{"formula": "CsGaSe₃", "sg": "P2₁/c, monoclinic", "case": "substitutional bromine impurity at the selenium site, Wyckoff site 4e at 0.5, 0.67, 0.69, growth conditions giving the lowest defect formation energy", "xc": "r2SCAN+rVV10 with HSE06 band edges", "remark": "further charges may be stable", "E_f(q = +1, E_F = E_VBM) [eV]": 0.16, "E_f(q = 0, E_F = E_VBM) [eV]": 1.40, "E_f(q = -1, E_F = E_VBM) [eV]": 2.47}
{"formula": "Na2Ca3B5O8(SO4)2(OH)2Cl", "sg": "C2/c", "case": "Ca vacancy, site 4e at 0 0.39 0.25, in the growth that favours it most", "xc": "r2SCAN with HSE06 band edges", "E_f(q = +1, E_F = E_VBM) [eV]": 4.39, "E_f(q = -1, E_F = E_VBM) [eV]": 5.35, "E_f(q = -2, E_F = E_VBM) [eV]": 7.97}
{"formula": "Ruddlesden–Popper Sr₃Ti₂O₇", "sg": "I4/mmm, tetragonal", "case": "native strontium interstitial, at the allowed chemical potentials that minimize its formation energy", "xc": "r2SCAN with HSE06 band edges", "remark": "further charges may be stable", "E_f(q = +2, E_F = E_VBM) [eV]": -3.04, "E_f(q = +1, E_F = E_VBM) [eV]": 0.39, "E_f(q = 0, E_F = E_VBM) [eV]": 3.83}
{"formula": "Cu₂MgSnTe₄", "sg": "I4̄2m, tetragonal", "case": "magnesium on the copper site, at the allowed chemical potentials that minimize its formation energy", "xc": "r2SCAN+rVV10 with HSE06 band edges", "E_f(q = +1, E_F = E_VBM) [eV]": 0.01, "E_f(q = 0, E_F = E_VBM) [eV]": 0.92}
{"formula": "indium tellurate", "sg": "P321, trigonal", "case": "hydrogen interstitial, at the allowed chemical potentials that minimize its formation energy", "xc": "r2SCAN with HSE06 band edges", "E_f(q = +1, E_F = E_VBM) [eV]": -2.34, "E_f(q = 0, E_F = E_VBM) [eV]": 0.72}
{"formula": "Cd3BeTe4", "sg": "I-42m", "case": "Ni on Cd's site, site 2a at 0 0 0, in the growth that favours it most", "xc": "r2SCAN+rVV10 with HSE06 band edges", "E_f(q = +2, E_F = E_VBM) [eV]": 1.74, "E_f(q = +1, E_F = E_VBM) [eV]": 1.06, "E_f(q = 0, E_F = E_VBM) [eV]": 0.90, "E_f(q = -1, E_F = E_VBM) [eV]": 2.07, "E_f(q = -2, E_F = E_VBM) [eV]": 4.49}
{"formula": "Ag₂MgSnS₄", "sg": "P4̄2m, tetragonal", "case": "substitutional vanadium impurity at the tin site, at the allowed chemical potentials that minimize its formation energy", "xc": "r2SCAN with HSE06 band edges", "E_f(q = +1, E_F = E_VBM) [eV]": 0.02, "E_f(q = 0, E_F = E_VBM) [eV]": 0.66, "E_f(q = -1, E_F = E_VBM) [eV]": 2.06}
{"formula": "Hf₂Pd₂AlSb", "sg": "I4̄2d, tetragonal", "case": "substitutional arsenic impurity at the antimony site, at the allowed chemical potentials that minimize its formation energy", "xc": "r2SCAN with HSE06 band edges", "E_f(q = 0, E_F = E_VBM) [eV]": 1.14}
{"formula": "Pr₄Ga₂O₉", "sg": "P2₁/c, monoclinic", "case": "native gallium interstitial, at the allowed chemical potentials that minimize its formation energy", "xc": "r2SCAN with HSE06 band edges", "remark": "further charges may be stable", "E_f(q = +3, E_F = E_VBM) [eV]": -7.70, "E_f(q = +2, E_F = E_VBM) [eV]": -4.72, "E_f(q = +1, E_F = E_VBM) [eV]": -2.20}
{"formula": "CuInSeS", "sg": "Cc, monoclinic", "case": "substitutional nitrogen impurity at the selenium site, at the allowed chemical potentials that minimize its formation energy", "xc": "r2SCAN with HSE06 band edges", "E_f(q = 0, E_F = E_VBM) [eV]": 3.29, "E_f(q = -1, E_F = E_VBM) [eV]": 3.34}
{"formula": "InAl₃As₄", "sg": "P4̄3m, cubic", "case": "substitutional magnesium impurity at the aluminum site, at the allowed chemical potentials that minimize its formation energy", "xc": "r2SCAN with HSE06 band edges", "E_f(q = 0, E_F = E_VBM) [eV]": 1.12, "E_f(q = -1, E_F = E_VBM) [eV]": 1.25}
{"formula": "In3AlAs4", "sg": "P-43m", "case": "Cr on In's site, in the growth that favours it most", "xc": "r2SCAN+rVV10 with HSE06 band edges", "E_f(q = +2, E_F = E_VBM) [eV]": 2.00, "E_f(q = +1, E_F = E_VBM) [eV]": 1.16, "E_f(q = 0, E_F = E_VBM) [eV]": 1.46, "E_f(q = -1, E_F = E_VBM) [eV]": 2.19, "E_f(q = -2, E_F = E_VBM) [eV]": 3.92}